PBEsol + Boltzmann transport with a constant mean free path run on hexagonal YZnGe (No. 194), r2SCAN-relaxed structure (remark: not checked against measurements) finished: transverse orbital magnetoresistance Δρ/ρ (averaged over three axes, with field times mean free path at 100 T nm) = 1.5 %, transverse orbital magnetoresistance Δρ/ρ (averaged over three axes, with field times mean free path at 1000 T nm) = 43 %, longitudinal orbital magnetoresistance Δρ/ρ (averaged over three axes, with field times mean free path at 100 T nm) = 0.35 %, longitudinal orbital magnetoresistance Δρ/ρ (averaged over three axes, with field times mean free path at 1000 T nm) = 4.2 %
DFT (r2SCAN) run on AlN, Al vacancy, spin magnetic moments of 2 and 3 μB in charge states +1 and 0, respectively (remark: may be a broken-symmetry spin state; this method missed its lab check) finished: transition level above valence band (+1/0) = 0.33 eV, transition level below conduction band (+1/0) = 4.57 eV
r²SCAN+rVV10 run on Ag_4 cluster on the clean TiN(100) surface, energetically best mounded or standing shape finished: shortest Ag-Ag distance within the cluster = 2.59 Å, shortest distance to a surface N atom = 2.21 Å, net Bader charge on the cluster = -0.28 e, net Hirshfeld spin moment on the cluster = 0.0 μB, adhesion energy against the free cluster frozen in this shape (positive if bound) = 3.09 eV
HSE06 on r²SCAN geometries run on amorphous InGaZnO4 with a low mass density of 5.53 g cm⁻³, O atom (bonded to 1 In, 1 Ga and 1 Zn at 1.81 to 2.08 Å), undefected host, quenched structure no. 6 (remark: such values missed their lab check; a learned potential made the glass) finished: quadrupole coupling C_Q of ¹⁷O = 4.17 MHz
r²SCAN-D4//ωB97X-D3(BJ) run on gas-phase TiF4 + SiH(CH3)3 ligand-exchange product complex before dissociation into TiHF3 and SiF(CH3)3, multiplicity = 1 (remark: not checked against measurements) finished: enthalpy at 298 K relative to the separated reactants = 15.6 kJ/mol
B2GP-PLYP-D3(BJ)//ωB97X-D3(BJ) run on gas-phase dissociative electron attachment e⁻ + AlCl2(NHMe) → AlCl2 + NHMe⁻ (remark: not checked against measurements) finished: thermochemical threshold energy at 0 K = 3.89 eV
PBEsol+SOC + Landauer transport run on the C11b WSi2(110) / about 10 Å of melt-quenched TiN / C11b WSi2(110) junction, the lowest in energy of 3 small samples, listed from the bottom up, close-packed rows parallel (remark: the same calculation in r2SCAN missed its lab check on sharp joins of pure metals; a learned potential made the glass; sensitive to the cell, as the crystal has few channels) finished: specific resistance = 13.6 fΩ m², mean electron reflection probability = 64.2 %, Landauer conductance per area = 0.04708 ×10¹⁵ S/m²
r²SCAN-D4/SMD//B3LYP-D4 with no outer waters run on aqueous conversion of [Bi(C2H8NO)(OH)(H2O)5]³⁺ (distorted pentagonal bipyramidal, singlet, ligand bound by 1 alcohol OH, protonated at amine N and coordinated alcohol O) to [Bi(C2H8NO)(OH)(H2O)4]³⁺ (pentagonal pyramidal, singlet, ligand bound by 1 alcohol OH, protonated at amine N and coordinated alcohol O), balanced by liquid water; ligand, in any protonation state: ethanolamine (remark: not checked against measurements) finished: standard Gibbs energy change at 25 °C = -3.4 kJ/mol